Computed values

rev-vdW-DF2 gives tetragonal SeTe2Zn3 [I-4m2] (uniaxial [001] strain of +2.4%, laterally clamped) a hole eff. mass (directional harmonic avg.) of 0.169 m0. GFN1-xTB (tight binding) predicts that wurtzite CuCl [P63mc] has a softest optical mode frequency at q = 0 (negative if unstable) of 50.84 1/cm. GGA-PBEsol gives orthorhombic C2N3Nb3Ta2 [Amm2] (+3.6% biaxial strain in (001), no Poisson relaxation) a D(E) averaged from about 0.2 eV below to about 0.2 eV above EF of 0.535 states/eV per atom, an E(ε) − E(0) of 66.34 meV/atom and an average in-plane normal stress (+ tensile, − compressive) of 25.18 GPa. GGA-PBE predicts that L10 PtZn [P4/mmm] (remark: without LO-TO splitting) has a highest Γ-point phonon frequency of 190 1/cm. PET-OMat-S (machine-learned potential) predicts that tetragonal CaO4PbV [I4mm] has an elastic constant C44 of 27.49 GPa, a polycrystalline Poisson's ratio ν (Hill average) of 0.350, a longitudinal sound speed in the polycrystalline material of 5.138 km/s, a vt (polycrystal) of 2.469 km/s and a Debye temperature from elastic constants of 347.2 K. r²SCAN predicts that orthorhombic AlO3Y [Imma] (uniaxial [100] strain of -2.25%, laterally clamped) has an avg. NN distance rNN of 1.942 Å, a shortest Al–neighbor distance in the first coordination shell of 1.859 Å and a longest center-to-vertex distance in the Al coordination polyhedron of 1.907 Å. GGA-PBE predicts that monoclinic CoH2O5Se [C2/c] has a net spin moment of 0.3 μ_B/atom. GGA-PBEsol predicts that a nanosheet of GeSe2 has a vacuum work function of 5.5 eV. LDA predicts that cubic BiSc [Fm-3m] has a D(E) averaged from about 0.2 eV below to about 0.2 eV above EF of 0.200 states/eV per atom, an average Fermi velocity of 6.461 10⁵ m/s, a Hill-averaged shear modulus GH of 35.63 GPa, an E_Hill of 91.44 GPa, an elastic constant C11 of 164.4 GPa and an elastic constant C12 of 23.28 GPa. GGA-PBEsol gives Li2FeO3 [C2/m] (+2% biaxial strain in the (001) plane) (remark: doubtful: the average over energy may be far from the value at the Fermi level itself, and can even change the other way) a DOS spin polarization near EF of -99.33 %. HSE06@PBE predicts that MgI2 [R-3m] (-2.4% biaxial strain in the (0001) plane) has a calculated Eg^dir of 4.612 eV. SevenNet-0+D3(BJ) (machine-learned potential) gives monoclinic HfO6SnSr2 [C2/m] a Hill-averaged shear modulus GH of 70.89 GPa, an E_Hill of 184.3 GPa, a polycrystalline Poisson's ratio ν (Hill average) of 0.300, a longitudinal sound speed in the polycrystalline material of 5.975 km/s, a vt (polycrystal) of 3.195 km/s and a Debye temperature from elastic constants of 445.2 K.